Computed values

Compound	Symmetry	Functional	D_calc [g/cm^3]	Energy relative to competing phases [meV per atom]	Cohesive energy per atom [eV/atom]
SrZnB2O5	No. 5	r2SCAN	3.97	23	5.93